DFT results

Q: What does WC give for CoNi4RhSi6 (space group I4/mmm) (remark: doubtful: it includes the strain energy of another functional's geometry)?
A: The formation energy is -0.38 eV per atom.

Task: estimate the HSE06 result for LaMg2N4Nb (space group Pmn2_1).
Answer: computed widest gap near the Fermi level 3.537 eV and computed gap between filled and empty levels 3.537 eV

Task: estimate the LDA result for the (010) surface of In2AlSb3 (space group Imm2) (20.3 Å film) (remark: doubtful: the result may owe much to the strain of another method's geometry).
Answer: computed smallest direct gap 0.454 eV

Task: estimate the r2SCAN result for In5Se (space group Cm) (remark: doubtful: it includes the strain energy of another functional's geometry).
Answer: formation energy -0.15 eV per atom

Q: What does LDA give for a neutral missing N atom (site 2 of 7) in Al4AsGa4N7 (space group Cm) (32-atom cell, chemical potentials of the pure elements) (remark: doubtful: it includes the strain energy of another functional's geometry)?
A: The formation energy is 3.62 eV.

Q: What does PBEsol give for a neutral missing La atom in FeLa2NaO6 (space group R-3) (periodic cell with 30 atoms)?
A: The net spin moment of the cell is 12 μB and the largest spin moment on one atom is 2.207 μB.

Q: What does HSE06+D3 give for ordered BiSbSe1.5Te1.5 (space group P2/m)?
A: The mean spacing of the layers is 10.14 Å.

Q: What does PBEsol give for In2Ga5Sb7 (space group Cm)?
A: The bulk modulus is 48 GPa.

Q: What does LDA give for a BFe2Ni(010) slab (space group Pnma) (film 9.8 angstroms in thickness) (remark: doubtful: it includes the strain energy of another functional's geometry)?
A: The surface energy is 3.62 J/m².

Task: estimate the vdW-DF2 result for a BaCl4Zn(001) slab (space group Pbcn) (film 3.4 angstroms in thickness).
Answer: computed band gap 4.12 eV

Q: What does PBEsol+SOC give for an AuCoS2(10-10) slab (space group R-3m) (film 5.7 angstroms in thickness)?
A: The surface energy is 1.03 J/m².

Task: estimate the HSE06+SOC result for FeI4Rb2 (space group P2_1) (remark: doubtful).
Answer: computed widest gap near the Fermi level 3.271 eV